First-principles data

Experimentally, Mn2O3(TeO3) (trirutile, P42/mnm) has a density of 5.69 g/cm³ (powder, 293 K, pycnometry). We ran PBE on Mn₂O₃(TeO₃) (space group P31m) and found that its density is 5.34 g/cm³, its energy above competing phases is 22 meV/atom and its cohesive energy is 4.65 eV/atom.